Computed values

a-InGaZnO₄ (cooling rate 270 K/ps), O atom (bonded to 1 In and 2 Ga; 3.56 Å from the defect) at interstitial H (charge +1; as a hydroxyl; nearest metals Ga at 2.3 Å, Zn at 2.5 Å, Zn at 2.6 Å, Ga at 2.6 Å and Zn at 2.8 Å) by HSE06 on r²SCAN geometries (remark: such values missed their lab check; a learned potential made the glass; includes a lasting rearrangement of the glass) → ¹⁷O quadrupolar coupling constant C_Q 5.98 MHz
gaseous MoCl4I, name: tetrachloroiodomolybdenum by ωB97X-D3(BJ) → Hirshfeld charge of the molybdenum atom 0.59 e, algebraically smallest Hirshfeld charge of an individual chlorine atom -0.20 e, highest Hirshfeld charge on any Cl atom -0.10 e, Hirshfeld charge of the iodine atom -0.02 e, Mo Hirshfeld spin population 0.80, minimum Cl atomic spin population (Hirshfeld) 0.01
H-elimination step cyclo[CH₂CH₂CH₂CH₂CH]* → cyclo[CH₂CH₂CH₂CHCH]* + H* on an Mo(111) slab by harmonic transition-state theory on optB88-vdW//rev-vdW-DF2 (remark: the same calculation in rev-vdW-DF2 missed its lab check on barriers) → decadic logarithm of the forward rate coefficient in s⁻¹ at 200 °C 10.7, decadic logarithm of the forward rate coefficient in s⁻¹ at 300 °C 11.1, decadic logarithm of the forward rate coefficient in s⁻¹ at 400 °C 11.4, log10 of the reverse rate coefficient in s⁻¹ per surface site at 300 °C, for unit coverages of the reacting species 5.6
Cl-passivated Si(001)-(2×1) with rebonded SB step edges, reaction GeH4(g) + Cl* → H* + GeH3Cl(g) (exchange with a surface group; the two bonds swap partners) at a surface Si atom that is rebonded to a step, 4.73 nm² cell by ωB97M-V//r²SCAN+rVV10 (remark: not checked against measurements) → adsorption energy before reaction, E(adsorbed) − E(separated) -0.34 eV, energy of the separated products relative to the separated reactants 0.22 eV, reaction energy excluding product desorption (separated reactants to adsorbed products) -0.09 eV, desorption energy of the gaseous product 0.31 eV